DFT results

Task: estimate the r²SCAN+U with the gap of HSE06, with independent particles result for Ni$_{3}$PdPt$_{2}$O$_{9}$ (P$\bar{3}$, trigonal) (gap: HSE06, wavelength: 248, period: 100, width: 30, height: 170).
Answer: film n at 248 nm 2.77 and extinction coefficient κ of the film at a wavelength of 248 nm 1.58

Q: What does r²SCAN with the gap of HSE06, with independent particles give for Cu$_{3}$InTe$_{2}$I$_{2}$ (P$\bar{4}$m2, tetragonal) (gap: HSE06, wavelength: 248, period: 100, width: 27, height: 150)?
A: The film n at 248 nm is 2.79 and the extinction coefficient κ of the film at a wavelength of 248 nm is 1.58.

Task: estimate the r²SCAN with the gap of HSE06, with independent particles result for In₂MoO₈Ti (P2) (gap: HSE06, wavelength: 248, period: 100, width: 30, height: 150).
Answer: film n at 248 nm 2.74 and extinction coefficient κ of the film at a wavelength of 248 nm 1.04

Task: estimate the r²SCAN with the gap of HSE06, with independent particles result for Ba2Ta5Nb9WO32 (P1) (gap: HSE06, wavelength: 248, period: 100, width: 30, height: 150).
Answer: film n at 248 nm 3.01 and extinction coefficient κ of the film at a wavelength of 248 nm 0.56

Q: What does r²SCAN with the gap of G0W0@r²SCAN, with independent particles give for In$_{3}$GaSe$_{4}$ (P3m1, trigonal) (gap: G0W0, wavelength: 248, period: 100, width: 30, height: 150)?
A: The film n at 248 nm is 3.19 and the extinction coefficient κ of the film at a wavelength of 248 nm is 2.08.

Q: What does r²SCAN with the gap of HSE06, with independent particles give for HfSe$_{2}$ (R$\bar{3}$m, rhombohedral) (gap: HSE06, wavelength: 248, period: 100, width: 30, height: 150)?
A: The film n at 248 nm is 2.69 and the extinction coefficient κ of the film at a wavelength of 248 nm is 0.68.

Task: estimate the r²SCAN with the gap of HSE06, with independent particles result for TiSn2O4 (P42/mbc) (gap: HSE06, wavelength: 248, period: 100, width: 30, height: 150).
Answer: film n at 248 nm 2.51 and extinction coefficient κ of the film at a wavelength of 248 nm 1.22

Task: estimate the r²SCAN with the gap of HSE06, with independent particles result for half-Heusler HfRhSb (F-43m) (gap: HSE06, wavelength: 248, period: 100, width: 30, height: 150).
Answer: film n at 248 nm 3.54 and extinction coefficient κ of the film at a wavelength of 248 nm 2.31

Task: estimate the r²SCAN+D4, with independent particles result for Hf$_{4}$AsN$_{4}$Br$_{2}$ (R$\bar{3}$m, rhombohedral) (gap: HSE06, wavelength: 248, period: 100, width: 27, height: 75).
Answer: film n at 248 nm 2.88 and extinction coefficient κ of the film at a wavelength of 248 nm 1.52

Task: estimate the r²SCAN with the gap of VASP's r²SCAN, with independent particles result for BaPbTi$_{2}$O$_{6}$ (I4mm, tetragonal) (gap: own, wavelength: 248, period: 100, width: 30, height: 150).
Answer: film n at 248 nm 2.62 and extinction coefficient κ of the film at a wavelength of 248 nm 1.59

Q: What does r²SCAN+U with the gap of G0W0@r²SCAN, with independent particles give for TaV$_{3}$O$_{10}$ (P1, triclinic) (gap: G0W0, wavelength: 248, period: 100, width: 30, height: 150)?
A: The film n at 248 nm is 2.70 and the extinction coefficient κ of the film at a wavelength of 248 nm is 1.70.

Q: What does r²SCAN, with independent particles give for Bi$_{3}$Re$_{3}$O$_{11}$ (Pn$\bar{3}$, cubic) (gap: HSE06, wavelength: 248, period: 100, width: 30, height: 150)?
A: The film n at 248 nm is 2.46 and the extinction coefficient κ of the film at a wavelength of 248 nm is 1.36.